r2SCAN+U run on Mn2CrO6 [No. 136] finished: K0 = 252 GPa